Compound & Theory & Remark & Formation energy of a Ru vacancy, E$_f$^vac [eV] & SIA formation energy of Ru [eV] \\
\hline
self-diffusion along the boundary of an hcp Ru (10-12)[1-210] symmetric tilt bicrystal & RPBE & the same calculation in r2SCAN missed its lab check & 1.53 & 3.72 \\